Compound; Symmetry; Case; experimental value; Theory; Remark; Result
hexagonal VCoGe; P63/mmc; -2.4% biaxial (0001) strain at constant perpendicular cell length; -; DFT (PBEsol); -; wavenumber of the lowest-lying optical phonon at the Brillouin zone centre (negative if imaginary) 68.69 cm^-1
orthorhombic RbAu2PSe4; I222; at 1.5 GPa; -; HSE06 hybrid DFT; -; calculated Eg (direct) 1.787 eV
V2Ru; C2/m; -; -; DFT (PBEsol); -; electronic density of states near the Fermi level (within about 0.4 eV) 0.802 states/eV per atom
MoRh; P4/mmm; -; -; r2SCAN meta-GGA; -; "electronic density of states near the Fermi level (within about 0.2 eV) 0.490 states/eV per atom; Fermi velocity averaged over the Fermi surface 7.584 10⁵ m/s; GH 154.0 GPa; E_VRH 392.6 GPa; relative total energy (Pmma phase taken as zero) 6.68 meV atom⁻¹; Poisson's ratio (Voigt–Reuss–Hill average) 0.275"
orthorhombic ordered Hf0.5Zr0.5TaN2; Pmm2; -; -; DFT (PBEsol); -; compression modulus 314 GPa
trigonal Li2BaTe2; P-3m1; -; -; r2SCAN+D3(BJ); -; heat of formation -1.54 eV per atom
YTlSSe; P-6m2; -; -; DFT-LDA; -; calculated band gap 0.98 eV
Zn4S2SeTe; Cm; on the lattice of Sn4S2SeTe; -; DFT (PBEsol); -; wavenumber of the lowest-lying optical phonon at the Brillouin zone centre (negative if imaginary) 36.84 cm^-1
GeBi4Te7; P-3m1; -0.8% uniaxial strain along [11-20]; -; GFN1-xTB (tight binding); -; wavenumber of the lowest-lying optical phonon at the Brillouin zone centre (negative if imaginary) -153.2 cm^-1
trigonal NbMo2SiC4; P3m1; -; -; r2SCAN meta-GGA; without LO-TO splitting; highest phonon wavenumber at q = 0 (without LO–TO splitting) 727 cm^-1
cubic perovskite BaMoO3; Pm-3m; -0.5% [001] uniaxial strain; -; PET-OMat-S (machine-learned potential); without LO-TO splitting; highest phonon wavenumber at q = 0 (without LO–TO splitting) 482 cm^-1
galena (PbS); Fm-3m; -; shear modulus = 33 GPa (cubic, polycrystal, 293 K), Young's modulus = 83.3 GPa (galena), C11 = 126.1 GPa (rock salt, 300 K), C12 = 29.8 GPa (galena, single crystal, 298 K), C44 = 25 GPa (galena, single crystal, 298 K); PET-OMAD-S (machine-learned potential); -; "GH 25.23 GPa; E_VRH 65.36 GPa; elastic stiffness constant C11 136.2 GPa; elastic stiffness constant C12 11.69 GPa; elastic stiffness constant C44 12.34 GPa; frequency of the highest optical mode at Γ in the computed cell 105.6 cm^-1"